Compound	Symmetry	System	Functional	Remark	Result
cubic Rb2Se	-	conduction electrons	HSE06 + spin-orbit coupling	-	Seebeck coefficient at 900 K (doping 1e+18 per cm³) -494 μV/K; Seebeck coefficient at 900 K (doping 1e+19 per cm³) -298 μV/K; Seebeck coefficient at 900 K (doping 1e+20 per cm³) -125 μV/K
Ga2SrP2	R-3m, No. 166	conduction electrons	r2SCAN + spin-orbit coupling	The undoped crystal's own electrons and holes change the coefficient by 10 μV/K or more up to 10¹⁹ per cm³ at 600 K and up to 10¹⁹ at 900 K, and the second set's often at heavier doping and lower temperature too. Those values hang on the gap, and on giving electrons and holes the same relaxation time. r2SCAN usually makes a gap too narrow. HSE06 gives these bands a gap of 0.56 eV	Seebeck coefficient at 900 K (doping 1e+18 per cm³) -19 μV/K; Seebeck coefficient at 900 K (doping 1e+19 per cm³) -172 μV/K; Seebeck coefficient at 900 K (doping 1e+20 per cm³) -272 μV/K; Seebeck coefficient at 900 K (doping 1e+21 per cm³) -112 μV/K
PtLi2H2	Immm, No. 71	p-type carriers	r2SCAN + spin-orbit coupling	The undoped crystal's own electrons and holes change the coefficient by 10 μV/K or more up to 10²¹ per cm³ at 300 K, up to 10²¹ at 600 K and up to 10²¹ at 900 K, and the second set's often at heavier doping and lower temperature too. Those values hang on the overlap, and on giving electrons and holes the same relaxation time. r2SCAN can close a real gap. HSE06 gives these bands no gap	Seebeck coefficient at 900 K (doping 1e+18 per cm³) 13 μV/K; Seebeck coefficient at 900 K (doping 1e+19 per cm³) 13 μV/K; Seebeck coefficient at 900 K (doping 1e+20 per cm³) 13 μV/K; Seebeck coefficient at 900 K (doping 1e+21 per cm³) 8 μV/K
MgCN2	R-3m, No. 166	conduction electrons	r2SCAN + spin-orbit coupling	-	Seebeck coefficient at 900 K (doping 1e+18 per cm³) -739 μV/K; Seebeck coefficient at 900 K (doping 1e+19 per cm³) -541 μV/K; Seebeck coefficient at 900 K (doping 1e+20 per cm³) -344 μV/K; Seebeck coefficient at 900 K (doping 1e+21 per cm³) -160 μV/K
tetragonal perovskite TaSrO2N	-	p-type carriers	HSE06 + spin-orbit coupling	-	Seebeck coefficient at 900 K (doping 1e+18 per cm³) 673 μV/K; Seebeck coefficient at 900 K (doping 1e+19 per cm³) 476 μV/K; Seebeck coefficient at 900 K (doping 1e+20 per cm³) 286 μV/K; Seebeck coefficient at 900 K (doping 1e+21 per cm³) 137 μV/K
Zn2MgO3	P-3m1, No. 164	p-type carriers	HSE06 + spin-orbit coupling	-	Seebeck coefficient at 900 K (doping 1e+18 per cm³) 901 μV/K; Seebeck coefficient at 900 K (doping 1e+19 per cm³) 703 μV/K; Seebeck coefficient at 900 K (doping 1e+20 per cm³) 505 μV/K; Seebeck coefficient at 900 K (doping 1e+21 per cm³) 309 μV/K
chalcopyrite SnCdAs2	-	conduction electrons	r2SCAN + spin-orbit coupling	The undoped crystal's own electrons and holes change the coefficient by 10 μV/K or more up to 10¹⁸ per cm³ at 600 K and up to 10¹⁹ at 900 K, and the second set's often at heavier doping and lower temperature too. Those values hang on the gap, and on giving electrons and holes the same relaxation time. r2SCAN usually makes a gap too narrow. HSE06 gives these bands a gap of 0.25 eV	Seebeck coefficient at 900 K (doping 1e+18 per cm³) -63 μV/K; Seebeck coefficient at 900 K (doping 1e+19 per cm³) -89 μV/K
BaSr5O6	C2/m	holes	r2SCAN + spin-orbit coupling	-	Seebeck coefficient at 900 K (doping 1e+18 per cm³) 833 μV/K; Seebeck coefficient at 900 K (doping 1e+19 per cm³) 635 μV/K; Seebeck coefficient at 900 K (doping 1e+20 per cm³) 436 μV/K; Seebeck coefficient at 900 K (doping 1e+21 per cm³) 241 μV/K
V2BaO6	C222, No. 21	conduction electrons	HSE06 + spin-orbit coupling	-	Seebeck coefficient at 900 K (doping 1e+18 per cm³) -780 μV/K; Seebeck coefficient at 900 K (doping 1e+19 per cm³) -582 μV/K; Seebeck coefficient at 900 K (doping 1e+20 per cm³) -383 μV/K; Seebeck coefficient at 900 K (doping 1e+21 per cm³) -182 μV/K
In3AsTeSe2	Cm, No. 8	conduction electrons	HSE06 + spin-orbit coupling	-	Seebeck coefficient at 900 K (doping 1e+18 per cm³) -381 μV/K; Seebeck coefficient at 900 K (doping 1e+19 per cm³) -198 μV/K; Seebeck coefficient at 900 K (doping 1e+20 per cm³) -92 μV/K
alpha-PtO2	P-3m1, No. 164	conduction electrons	HSE06 + spin-orbit coupling	-	Seebeck coefficient at 900 K (doping 1e+18 per cm³) -805 μV/K; Seebeck coefficient at 900 K (doping 1e+19 per cm³) -607 μV/K; Seebeck coefficient at 900 K (doping 1e+20 per cm³) -410 μV/K; Seebeck coefficient at 900 K (doping 1e+21 per cm³) -221 μV/K
Cd3Hg2SeS4	I-4m2, No. 119	p-type carriers	r2SCAN + spin-orbit coupling	The undoped crystal's own electrons and holes change the coefficient by 10 μV/K or more up to 10¹⁸ per cm³ at 600 K and up to 10¹⁹ at 900 K, and the second set's often at heavier doping and lower temperature too. Those values, of which some even have their sign reversed, hang on the gap, and on giving electrons and holes the same relaxation time. r2SCAN usually makes a gap too narrow. HSE06 gives these bands a gap of 0.99 eV	Seebeck coefficient at 900 K (doping 1e+18 per cm³) -159 μV/K; Seebeck coefficient at 900 K (doping 1e+19 per cm³) 353 μV/K; Seebeck coefficient at 900 K (doping 1e+20 per cm³) 308 μV/K; Seebeck coefficient at 900 K (doping 1e+21 per cm³) 123 μV/K